Calculated properties

crystal	space group	method	weight loss as iodine in the first decomposition step [%]
orthorhombic CsSnI3 (cesium tin triiodide)	Cmcm	r2SCAN+rVV10	40.1